DFT results

At the r2SCAN meta-GGA level, tetragonal Cu2LaSi2 (No. 139) shows a formation energy of -0.62 eV/atom.
According to r²SCAN+rVV10, the monoclinic Ge2PbS4Sn (201) surface (No. 6) has a semilocal ionisation energy of 5.04 eV and a semilocal electron affinity of 3.98 eV.